DFT results

The etch step Br2(g) → Br (on 1 O) + Br (on 1 W) (Br2 breaking its Br-Br bond) on clean m-WO3(001) (1.08 nm² cell) was studied in r2SCAN+rVV10 (remark: not checked against measurements), where its activation barrier (from the adsorbed state) equals 1.57 eV, its transition-state energy (relative to the separated reactants) equals 0.97 eV, its reverse barrier equals 0.36 eV and its overall barrier (largest rise from any state to a later one) equals 1.57 eV. The etch step (*Ge)2(*GeH)GeCl + HCl(g) → (*Ge)2GeCl2 + *GeH2 (HCl breaking the Ge-Ge dimer bond) on dimerized Ge(100)-(2×1) with one terminal Ge-H bond per dimer atom (1.28 nm² cell) was studied in rev-vdW-DF2//r2SCAN+rVV10 (remark: r2SCAN+rVV10 missed its lab check on barriers), where its activation barrier (from the adsorbed state) equals 1.38 eV, its transition-state energy (relative to the separated reactants) equals 1.09 eV and its reverse barrier equals 1.17 eV. Within ωB97M-V//r2SCAN+rVV10, the reaction SiH4(g) → SiH3* + H* (dissociative adsorption; SiH3 goes to the Sb atom and H to the Al atom) at two bonded surface atoms (bare Al and bare Sb) on clean AlSb(110) (1.61 nm² cell) (remark: r2SCAN+rVV10 missed its lab check on barriers) is found to have an activation barrier (from the adsorbed state) of 1.28 eV, a transition-state energy (relative to the separated reactants) of 0.84 eV, a reverse barrier of 1.52 eV and an overall barrier (largest rise from any state to a later one) of 1.28 eV. The reaction Al-N + NH3 → Al-NH2 + H-N of one molecule with one Al-N bond in vitreous Al3O3N (at the bond with the lowest transition state found) was studied in r2SCAN+rVV10 (remark: barely checked against measurements; a learned potential made the glass; probably about 0.2 eV too low, to judge by coupled cluster on molecules; the search is unsure in glasses with a metal; the molecule may have easier ways to react; includes the molecule's move from another atom, where it may react more easily), where its activation barrier (from the molecule's lowest state beside the bond) equals 0.05 eV.